Simulation summary

According to r²SCAN, F(O) in HfO₂ (hafnium oxide) (P4₂/nmc) (remark: this charge state isn't settled) has a nearest-neighbor F-Hf distance (charge state -3) of 2.16 angstrom and a F displacement from the ideal lattice site, charge state -3 of 1.62 angstrom. At the r²SCAN level, an In atom (neighbours O at 2.12, 2.14, 2.17, 2.19, 2.25 and 2.36 Å; nearest metal Zn at 3.02 Å; 3.52 Å from the defect) at interstitial H (charge 0; as H on metal; nearest metals Zn at 1.7 Å, Zn at 1.9 Å, In at 2.7 Å, Ga at 3.1 Å and In at 3.3 Å) in a-In–Ga–Zn–O with cation ratio In:Ga:Zn = 3:1:2 (remark: a learned potential made the glass; the structure isn't a minimum in HSE06; this form is never the stable one in HSE06) shows a s-orbital spin population in the atom's PAW sphere of -0.001 electrons, a p-orbital spin population in the atom's PAW sphere of -0.001 electrons and a d-orbital spin population in the atom's PAW sphere of 0.000 electrons. At the LAK with a full core hole on r2SCAN geometries level, an O atom (neighbours Ga at 1.91 Å (which has 5 O), In at 2.16 Å (5 O), In at 2.17 Å (5 O), In at 2.22 Å (6 O)) in am-InGaZnO₄ (pristine, quenched model 4, 1 eV broadening, energies calibrated against the measured ZnO peak) (remark: such values missed their lab check; a learned potential made the glass) shows a X-ray absorption onset E_onset at the O K edge (0.25 Mb criterion) of 532.21 eV, an O K-edge absorption centroid position in the 528–548 eV window of 538.66 eV, an energy of the 1st of 3 peaks in the oxygen K-edge X-ray absorption spectrum of 534.1 eV, an energy of the 2nd of 3 peaks in the O K-edge XANES of 536.5 eV and an O K-edge XAS peak energy E_peak (3rd of 3) of 541.3 eV. At the r2SCAN+rVV10 level, atomic Cl adsorbed on fluorinated rutile TiO2(110), with 5.2 terminal F and 5.2 bridging F per nm² (coverage 0.87 per nm²) (remark: a self-trapped state could be lower; the gap nearly closes, so it's sensitive to the cell and method; the surface is metastable, as it has a lower form; a bond of the surface opens) shows an energy cost of deforming the surface to its adsorbed geometry of 2.50 eV, an interaction energy (E_int) of the distorted fragments, adsorbate and surface of -2.92 eV, a nonlocal dispersion contribution to the adsorption energy of 0.02 eV, a change in zero-point vibrational energy on adsorption of 0.03 eV and a largest harmonic wavenumber of the adsorbed species of 489 cm⁻¹.